Computed values

[vdW-DF-cx] Y3Cu2Zn4 intermetallic, (001)-oriented slab, thickness ≈ 8 Å, indices referred to the ordered cell, Sc substituted for the outermost Y: density of states N(E) averaged over approximately EF ± 0.2 eV = 0.900 states/eV per atom
[DFT-PBEsol] RbMnSe2 (rubidium manganese selenide) (I-4m2, no. 119), (100) facet, thickness t = 5.9 Å (remark: doubtful: the smearing may have much effect on the result): net magnetization = 0.99 Bohr magnetons per atom
[optB88-vdW] HfPdNiAl intermetallic (P-6m2, no. 187), neutral point defect Ni_Pd, 32 atoms per supercell: density of states N(E) averaged over approximately EF ± 0.4 eV = 0.571 states/eV per atom
[vdW-DF] Ba2CdSe2F2 (P-4m2, no. 115), neutral point defect Vac_Se, relative to the pure elements, supercell of 28 atoms (remark: doubtful: it includes the strain energy of another functional's geometry): formation energy = 2.78 eV
[DFT-HSE06] AcLaS4 (actinium lanthanum sulfide) (Cm, no. 8): formation enthalpy = -2.05 eV per atom
[DFT-PBEsol] Ti2InN (titanium indium nitride) (R3m, no. 160): atomic volume = 14.0 Å³ per atom
[DFT-r2SCAN] kononovite (NaMgSO4F), neutral point defect Mg_S, 32 atoms per supercell: average outward movement of the atoms coordinating the defect site = 0.024 angstrom, largest displacement magnitude among host-lattice atoms = 0.833 angstrom
[DFT-r2SCAN] LaMoN3 (lanthanum molybdenum nitride) (P21/m, no. 11): atomic volume = 16.9 Å³ per atom
[DFT-r2SCAN] delafossite AgInO2 (R-3m), Ru substituting for Ag, 1 in 7 (remark: doubtful: differences from other cells or methods may come from unequal k-meshes, smearings or other settings): largest atomic spin magnetic moment = 1.884 Bohr magnetons
[DFT-HSE06] MgCd2Hg2Te5 (magnesium cadmium mercury telluride) (Imm2, no. 44): computed band gap = 1.06 eV
[r²SCAN+SOC] CuSn2 intermetallic (Fm-3m, no. 225), (111) facet, thickness t = 14.8 Å (remark: doubtful): density of states N(E) averaged over approximately EF ± 0.2 eV = 0.446 states/eV per atom
[DFT-r2SCAN] Ni2Mn3O8 (C2/m): largest atomic spin magnetic moment = 2.603 Bohr magnetons